| Formula | Symmetry | System | Theory | Remark | Result |
|---|---|---|---|---|---|
| damiaoite (In2Pt) | - | Cd substitutional on Pt (Cd_Pt), 1 of 8 replaced | OFR2 | doubtful: it includes the strain energy of another functional's geometry | substitutional energy 1.87 eV |
| Sr4AsPClBr | P2/m | - | DFT (PBEsol) | - | mean atomic volume 30.5 Å3/atom |
| ordered Zn0.4Cd0.6Se0.1S0.1Te0.8 | P1 | - | DFT (PBEsol) | - | E_form -0.42 eV/atom |
| orthorhombic CdP2 | - | Fe substitutional on P (Fe_P) (site 1 of 2), 1 of 16 replaced | DFT (PBEsol) | - | net spin magnetic moment per cell 3 μB; largest local magnetic moment (spin contribution) 2.437 μB |
| ordered GaSe0.5S0.5 | Pmn2_1 | two-dimensional (2D) nanosheet, 1L nanosheet | PET-OMat-S+D3(BJ) (machine-learned potential) | - | cleavage energy 0.28 J/m2 |
| BiGaBa6Sb | P-6 | - | DFT (r2SCAN) | - | mean atomic volume 42.9 Å3/atom |
| Sc4CSe2S | Cmmm | - | WC | - | electronic DOS in a window of about ±0.4 eV centered on the Fermi energy 0.369 states/eV per atom |
| Sc2InAlN4 | Cmmm | Mg substituting for Al, 1 in 6 | DFT (r2SCAN) | - | unit cell dimension a 6.290 Å; length of lattice vector b 8.945 Å; lattice constant c 3.138 Å; average nearest-neighbor distance at the 6-coordinate dopant site 2.236 Å; volume change per atom 0.842 % |